Computed values

C9H11N3O4 [P21] / r²SCAN+rVV10 / mean Bader charge on carbon atoms 0.60 e / mean Bader charge on hydrogen atoms 0.33 e / mean Bader charge on oxygen atoms -1.26 e / mean Bader charge on nitrogen atoms -1.33 e
Ag3ReBr2F6 [C2/m, #12] / r²SCAN / electron density-of-states effective mass 7.3 m0 / Nc at 300 K 4.9e+20 cm⁻³ / splitting between the lowest CB and the next like-spin CB 0.84 eV / mh* 4.0 m0 / mh* (DOS) 4.1 m0 / effective DOS Nv (T = 300 K) 2.1e+20 cm⁻³
ZnGa2Sn2 [P4/mbm, #127] / r²SCAN / shear modulus μ 13.3 GPa / modulus of elasticity in tension 36.9 GPa / lateral contraction ratio ν 0.39 / theoretical density 6.50 g/cm3 / bulk modulus (K) 53.7 GPa / universal anisotropic index 0.80
Li3Sm2TmSe6 [C2/m] / r²SCAN / hole effective mass perpendicular to the ab plane 0.35 m0 / hole eff. mass (b direction) 1.9 m0 / hole effective mass along the a axis 1.9 m0
La5C2Br9 [Pnma, #62] / r²SCAN+rVV10 / mean Bader charge on lanthanum atoms 1.85 e / mean Bader charge on carbon atoms -1.34 e / mean Bader charge on bromine atoms -0.73 e
Ba2CaCu2MoO8 [P4/mmm, #123] / r²SCAN+U / main component Vzz of the EFG tensor at Mo -16.3 ×10²¹ V/m² / Mo quadrupolar asymmetry parameter ηQ 0.00 / magnitude of the Mo quadrupole coupling constant 8.68 MHz / highest nuclear quadrupole resonance frequency of molybdenum 2.61 MHz
ScPd9Bi2 [P4/mmm] / r²SCAN / Sc 3d orbital occupancy per atom 1.6 / mean energy of the filled scandium 3d states measured from the Fermi level -2.92 eV / Pd 4d orbital occupancy per atom 9.3 / mean energy of the filled palladium 4d states measured from the Fermi level -2.98 eV / Bi 6s orbital occupancy per atom 1.7 / mean energy of the filled bismuth 6s states measured from the Fermi level -11.52 eV
CrRh5P [P4/mmm, #123] / r²SCAN / magnetic moment per atom 0.00 μ_B/atom
K2SrCdBi2 [Pmc21, #26] / r²SCAN+rVV10 / minimum Cd–Bi interatomic distance 3.01 Å / minimum Sr–Bi interatomic distance 3.40 Å / minimum K–Bi interatomic distance 3.42 Å
C16H12Br2N4Zn [P-1] / r²SCAN+rVV10 / Zn 3d orbital occupancy per atom 10 / zinc 3d band centre (filled states only, valence band top at zero) -4.74 eV / C 2p orbital occupancy per atom 2.8 / carbon 2p band centre (filled states only, valence band top at zero) -4.78 eV / N 2p orbital occupancy per atom 3.4 / nitrogen 2p band centre (filled states only, valence band top at zero) -4.18 eV
Cm(OH)3 [P63/m] / HSE06 / calculated minimum direct energy gap 5.08 eV / calculated band gap including spin-orbit coupling 4.29 eV
Ra3Nb2O2(PO4)4 [P-1, #2] / r²SCAN / minimum P–O interatomic distance 1.51 Å / minimum Nb–O interatomic distance 1.75 Å / minimum Ra–O interatomic distance 2.87 Å